| formula | system | theory | remark | result |
|---|---|---|---|---|
| hydroxyl-covered anatase TiO2(001) with a terminal OH density of 4.7 × 10¹⁴ cm⁻² | surface Ti atom (bonded to 6 O; 1.5 Å below the adsorbate-free surface's top heavy atom) beside intact adsorbed SiH2Cl2, adsorption density 0.78 nm⁻² | r2SCAN+rVV10 | the real surface's full reconstruction is left out; partly dissociated, with a bond stretched by over 18% | smallest bonded Ti–O distance 1.80 Å; longest Ti–O bond 2.15 Å |
| β-Ga2O3 | substitutional Ir impurity at the Ga site (IrGa), charge +1, spin 1/2, on the Ga site with 6 O at a mean 2.00 Å, about Cs symmetry, nucleus: Ga with 6 O at 1.91 to 2.14 Å, 3.13 Å from the atom with the most spin, mean of 2 alike | HSE | - | e²qQ/h for ⁶⁹Ga 11.1 MHz; asymmetry parameter η 0.63; N↑ − N↓ in the atom's Voronoi cell 0.002 electrons; Ns↑ − Ns↓ in the atom's PAW sphere 0.001 electrons; local p-channel spin population (PAW-sphere projection) 0.001 electrons |